We ran HSE06 + SOC on CB electrons in costibite CoSbS and found that its Seebeck coefficient (1e+18 cm⁻³ doping, 900 K) is 63 μV K⁻¹, its Seebeck coefficient (1e+19 cm⁻³ doping, 900 K) is -341 μV K⁻¹, its Seebeck coefficient (1e+20 cm⁻³ doping, 900 K) is -355 μV K⁻¹ and its Seebeck coefficient (1e+21 cm⁻³ doping, 900 K) is -198 μV K⁻¹.
We ran r2SCAN + SOC on CB electrons in AgMg₂InTe₄ in #121 and found that its Seebeck coefficient (1e+18 cm⁻³ doping, 300 K) is -267 μV K⁻¹, its Seebeck coefficient (1e+19 cm⁻³ doping, 300 K) is -108 μV K⁻¹, its Seebeck coefficient (1e+20 cm⁻³ doping, 300 K) is -67 μV K⁻¹ and its Seebeck coefficient (1e+21 cm⁻³ doping, 300 K) is -30 μV K⁻¹.
When CB electrons in Ca₂PtO₄ in #65 is calculated with r2SCAN + SOC, the Seebeck coefficient (1e+18 cm⁻³ doping, 300 K) is -675 μV K⁻¹, the Seebeck coefficient (1e+19 cm⁻³ doping, 300 K) is -477 μV K⁻¹, the Seebeck coefficient (1e+20 cm⁻³ doping, 300 K) is -283 μV K⁻¹ and the Seebeck coefficient (1e+21 cm⁻³ doping, 300 K) is -116 μV K⁻¹.
When Sr₂CaF₆ in #71 is calculated with DFT (r2SCAN), the square root of the per-axis mean-square displacement (MSD) of Sr at 298 K is 0.081 Å, the square root of the per-axis mean-square displacement (MSD) of Ca at 298 K is 0.085 Å and the square root of the per-axis mean-square displacement (MSD) of F at 298 K is 0.100 Å.
When AcSI in #166 (at 600 K) is calculated with r2SCAN+rVV10, the median phonon MFP for thermal transport is 15 nm, the median v_g (heat carriers) is 1.4 km s⁻¹ and the median τ of heat-carrying phonons is 9.9 ps.
When ordered CuIn₀.₅Ga₀.₅S₂ in #82 (at 600 K) is calculated with DFT (r2SCAN), the κ_lat is 3.4 W m⁻¹ K⁻¹, the lattice thermal conductivity κ_l in the absence of isotopic disorder is 3.4 W m⁻¹ K⁻¹, the lattice contribution to the thermal conductivity with 100 nm grains is 2.0 W m⁻¹ K⁻¹, the lattice contribution to the thermal diffusivity is 1.7 mm²/s, the isochoric volumetric heat capacity is 2.03 MJ/(m³ K) and the anharmonic linewidth/frequency (heat-capacity-weighted, %) is 6.1.
When SrMgH₄ in #36 is calculated with DFT (r2SCAN), the index of refraction for a-polarized light is 1.957, the refractive index for light polarized along the b axis is 1.954 and the n_c is 1.937.
When Ba₂LaBiO₆ in #148 is calculated with DFT (r2SCAN), the frequency ω of the strongest infrared-active mode is 511 cm⁻¹, the integrated intensity of the strongest infrared absorption band is 2241 km/mol, the sum of IR intensities is 8515 km/mol and the max. polar LO freq. is 614 cm⁻¹.